DFT results

Calculations on K3CrO4 (space group #121) with r²SCAN+U yield a crystallographic density Dx of 2.66 g/cm3 and an E_hull (compound itself excluded from the hull) of 61 meV per atom.
Calculations on V6RuSi (space group Pm-3) with r2SCAN yield a formation energy per atom of -0.40 eV per atom.
Calculations on (C4H8O2)(Cl2) (space group #12) with r²SCAN+D4 yield a crystallographic density Dx of 1.63 g/cm3 and an E_hull (compound itself excluded from the hull) of 315 meV per atom.
Calculations on K2PdCr9S16 (space group P-1) with r2SCAN yield a cell volume per atom of 18.7 Å³/atom.
With r²SCAN+rVV10, we obtain for IrTe6Br3 (space group #167) a formation energy per atom of -0.32 eV per atom.
Calculations on U2FeP2 (space group #194) with PBE yield a formation energy per atom of -0.85 eV per atom.
Calculations on Cs3SbO4 (space group #121) with r²SCAN+rVV10 yield a cell volume per atom of 25.5 Å³/atom.
With r2SCAN, we obtain for Na6VO5Br (space group #216) a formation energy per atom of -2.04 eV per atom.